{"compound": "monoclinic PbTiSnO6", "space_group": "No. 14", "method": "r2SCAN+rVV10", "calculated band gap [eV]": 1.94}
{"compound": "CaO", "space_group": "P63/mmc", "experimental value": "CaO (lime, Fm-3m): bulk modulus 105.9 GPa (adiabatic, ultrasonic)", "method": "r²SCAN", "bulk modulus [GPa]": 116}
{"compound": "hexagonal Ti2BP", "space_group": "No. 194", "method": "r²SCAN", "energy of formation [eV/atom]": -0.93}
{"compound": "rhombohedral Mg14Cd10Zn3Se26", "space_group": "No. 160", "method": "HSE", "calculated band gap [eV]": 2.14}
{"compound": "Ti3S4", "space_group": "C2/m", "method": "r²SCAN", "remark": "the magnetic order is undecided", "net moment [μB/atom]": 0.17}
{"compound": "monoclinic Sr4AsI5", "space_group": "No. 10", "method": "vdW-DF-cx", "net moment [μB/atom]": 0.00}
{"compound": "rhombohedral WSi2P4", "space_group": "No. 160", "method": "DD-r2SCANH with spin-orbit coupling", "calculated band gap [eV]": 0.81}
{"compound": "Ti2AgC", "space_group": "P4/nmm", "method": "r²SCAN", "net moment [μB/atom]": 0.00}
{"compound": "tetragonal Sc4SeS4(0 0 1)", "space_group": "No. 87", "method": "RPBE", "remark": "on (001), next to Sc and Se", "barrier to splitting gaseous H2 in RPBE [eV]": 1.78, "transition-state energy for splitting H2 in RPBE [eV]": 1.78, "energy of H2's fragments side by side in RPBE [eV]": 1.73}
{"compound": "LiGdSi2N4", "space_group": "Pc", "method": "r²SCAN", "energy of formation [eV/atom]": -1.41}
{"compound": "cubic SrRh", "space_group": "No. 221", "method": "r²SCAN", "density [g/cm³]": 6.89, "energy above competing phases [meV/atom]": 238, "cohesive energy [eV/atom]": 3.61, "states at Fermi level [per eV per atom]": 0.64}
{"compound": "orthorhombic Ba3PtTe2(1 0 0)", "space_group": "No. 70", "method": "the study of adsorption in HSE06+D4 (starting from r2SCAN's structures)", "adsorption energy of H by HSE06+D4 [eV]": -0.02}
{"compound": "monoclinic CoTe3(1 0 0)", "space_group": "No. 14", "system": "slab: large", "method": "r²SCAN", "adsorption energy of COOH by r2SCAN [eV]": 0.10, "adsorption energy of HCOO by r2SCAN [eV]": 0.07, "adsorption energy of COOH less that of HCOO by r2SCAN [eV]": 0.04}
{"compound": "hexagonal VRe2N2", "space_group": "No. 194", "system": "rich: N", "method": "r²SCAN", "surface energy of the lowest termination of the easiest face at the N-rich limit [J/m²]": 1.48}
{"compound": "triclinic CsSn15Te15I", "space_group": "No. 1", "method": "r²SCAN", "bulk modulus [GPa]": 22}
{"compound": "orthorhombic Pb2Bi2Cu2O4TeSe", "space_group": "No. 51", "method": "r2SCAN+rVV10", "bulk modulus [GPa]": 52}
{"compound": "orthorhombic MnSn2O5", "space_group": "No. 63", "method": "HSE", "volume [Å³/atom]": 13.4}
{"compound": "cubic Nb2Co3Rh3(1 0 0)", "space_group": "No. 229", "method": "r²SCAN", "surface energy [J/m2]": 2.56}
{"compound": "trigonal Zr16Te31", "space_group": "No. 156", "method": "r²SCAN", "volume [Å³/atom]": 33.4}
{"compound": "CsLaIr4Si4", "space_group": "P4/nmm", "method": "r²SCAN", "bulk modulus [GPa]": 73}
{"compound": "tetragonal NdAgOS", "space_group": "No. 129", "method": "r²SCAN", "bulk modulus [GPa]": 83}
{"compound": "tetragonal LaGaO3 (lanthanum gallate)", "space_group": "No. 127", "method": "r²SCAN", "energy of formation [eV/atom]": -2.94}
{"compound": "orthorhombic NH4GeCl3", "space_group": "No. 33", "method": "r2SCAN+rVV10", "bulk modulus [GPa]": 13}
{"compound": "tetragonal La2WO6", "space_group": "No. 142", "method": "HSE", "calculated least direct gap [eV]": 4.73, "calculated band gap with spin-orbit coupling [eV]": 4.57}
{"compound": "tetragonal Pd2ZnAl(1 0 0)", "space_group": "No. 139", "system": "slab: large", "method": "BEEF-vdW, on RPBE's structures", "adsorption energy of H by BEEF-vdW [eV]": 0.08, "adsorption energy of CO by BEEF-vdW [eV]": -0.57, "adsorption energy of H less that of CO by BEEF-vdW [eV]": 0.66}
{"compound": "Ti3C2Bi2", "space_group": "R-3m", "method": "r²SCAN", "net moment [μB/atom]": 0.00}
{"compound": "orthorhombic CsZr18Se4S12", "space_group": "No. 35", "method": "r²SCAN", "energy of formation [eV/atom]": -1.63}
{"compound": "monoclinic Ba2Mg2Bi3", "space_group": "No. 12", "method": "r2SCAN+rVV10", "energy of formation [eV/atom]": -0.88}
{"compound": "rhombohedral CaMg3S4", "space_group": "No. 166", "method": "r²SCAN", "net moment [μB/atom]": 0.00}
{"compound": "K9HC13O(OH)8", "space_group": "P1", "method": "r2SCAN+rVV10", "remark": "with most of the surface rearranged", "elongation of the equilibrium shape": 3.29, "flatness of the equilibrium shape": 1.23, "share of the equilibrium shape on its main form of face [%]": 45, "mean surface energy of the equilibrium shape [J/m²]": 0.45, "formation energy of a 5 nm particle [eV per atom]": -0.893, "sphericity of the equilibrium shape": 0.68}
{"compound": "Y6PtTe5", "space_group": "P-3m1", "system": "(01-14) surface", "method": "RPBE", "adsorption energy of H by RPBE [eV]": -0.34}
{"compound": "YVO4", "space_group": "I41/amd", "system": "neutral O vacancy", "method": "r²SCAN", "change of the net moment by a vacancy [μB]": 0.00}